DFT results

At the r2SCAN+SOC level, ThZn4C4 in I4/m (on the lattice of ThAl4C4) shows a calculated E_gap of 0.00 eV. According to DFT (PBEsol), Cd1 F3 H1 Mg1 in Cmcm, orthorhombic has an average volume per atom of 12.5 A^3/atom. According to PET-MAD-S 1.6 (machine-learned potential), monoclinic lithium metavanadate in C2/c, monoclinic (+3% uniaxial strain along [001]) has an energy relative to the unstrained structure of 2.537 meV atom⁻¹ and a σ (uniaxial, tension positive) of 2.413 GPa. At the DFT (PBEsol) level, Co3 Mn3 Sn2 in P4mm, tetragonal (remark: not the ground state) shows a D(E) averaged from about 0.2 eV below to about 0.2 eV above EF of 1.151 states/eV per atom, a spin polarization near the Fermi level of -29.81 % and a maximum atom-resolved spin moment of 2.630 μB. According to DFT (PBEsol), NaFeS2 in P41212 has a heat of formation of -0.66 eV atom⁻¹. At the DFT (PBEsol) level, O4 Ta1 V1 in P-4m2, tetragonal shows a unit-cell parameter a of 3.429 Å, a cell length c of 5.005 Å, a ρ of 8.351 g/cm3 and an average nearest-neighbor distance of 1.986 Å. At the DFT (PBEsol) level, C1 Ge4 Hf1 Si4 in R3m, rhombohedral (at 2.5 GPa) shows an average volume per atom of 18.0 A^3/atom. At the PET-OMAD-S (machine-learned potential) level, Cu3 Mg3 Sb4 in P-43m, cubic shows an average volume per atom of 23.9 A^3/atom. At the DFT (PBE) level, Te4 Ti3 in C2/m, monoclinic (-0.5% biaxial strain in the (001) plane) shows a calculated E_gap of 0.00 eV. According to RPBE, anti-PbCl2-type rubidium sulfide has a total-energy difference E − E_Fm-3m of 35.38 meV atom⁻¹. According to DFT (r2SCAN), hexagonal tungsten carbide has a heat of formation of -0.23 eV atom⁻¹. Experiment gives it a formation enthalpy of -38.07 kJ/mol (298 K). At the MACE-MPA-0 (machine-learned potential) level, Hf1 Nb1 O6 Sr2 in P4/mmm, tetragonal shows an average volume per atom of 13.9 A^3/atom. According to PET-OMat-S (machine-learned potential), shandite-type Ni3In2S2 has a heat of formation of -0.42 eV atom⁻¹. According to DFT (LDA), TiN in Fm-3m (on the lattice of HfN) has a bulk modulus of 119 GPa. When unstrained TiN (Fm-3m) is measured, the bulk modulus is 292 GPa. According to DFT (PBE), Ni2 Pd1 Pt1 Si4 in Pm, monoclinic has a calculated E_gap of 0.00 eV. According to DFT (PBE), Li2TaNbO6 in R3 (+1.2% biaxial strain in the (0001) plane) has a unit-cell parameter a of 5.251 Å, a cell length c of 13.87 Å, a ρ of 5.773 g/cm3, an average nearest-neighbor distance of 1.950 Å, a shortest Ta–neighbor distance in the first coordination shell of 1.915 Å and a longest center-to-vertex distance in the Ta coordination polyhedron of 2.118 Å. At the DFT (r2SCAN) level, InAl3O6 in R3 shows a CBM effective mass of 0.39 m₀. At the PET-OMat-S (machine-learned potential) level, ZrWN2 in P4/mmm shows an average volume per atom of 11.2 A^3/atom. According to DFT (PBEsol), Ag1 Al12 Cu1 Pt2 in P3m1, trigonal (at 20 GPa) has a D(E) averaged from about 0.4 eV below to about 0.4 eV above EF of 0.323 states/eV per atom. According to DFT (PBEsol), Al4 Ga1 In1 N6 in Cm, monoclinic (-0.8% biaxial strain in the (100) plane) has a calculated Eg (direct) of 2.424 eV. At the HSE06@PBE level, B5 Ga1 N3 P3 in P-6m2, hexagonal shows a calculated Eg (direct) of 0.983 eV. According to DFT (PBEsol), Cu6 Fe1 Ge1 S8 in F-43m, cubic (-2.4% biaxial strain in the (001) plane) has a D(E) averaged from about 0.4 eV below to about 0.4 eV above EF of 0.506 states/eV per atom, a spin polarization near the Fermi level of 6.81 %, a maximum atom-resolved spin moment of 2.429 μB, an energy relative to the unstrained structure of 5.030 meV atom⁻¹ and an avg. in-plane stress (+ = tension) of -1.830 GPa. At the optB88-vdW level, Al1 Mn3 Pt4 in Im-3m, cubic (remark: not the ground state) shows an average volume per atom of 15.0 A^3/atom. At the DFT (r2SCAN) level, Mn1 Na1 O8 W2 in P2/c, monoclinic shows a net magnetization of 0.00 μ_B/atom.